Computed values

According to RPBE on r²SCAN geometries, one impact of a neutral 25 eV He atom on clean (100) surface of tungsten (incident along the normal, on a line that passes 0.81 Å from W at the top and 1.67 Å from W 1.5 Å below the top, slab at 0 K) (remark: not checked against measurements; one trajectory, not a mean; too near zero to tell its sign) has a lasting energy change (of the relaxed slab and whatever left it, at rest, over the untouched slab and the free projectile) of -0.10 eV.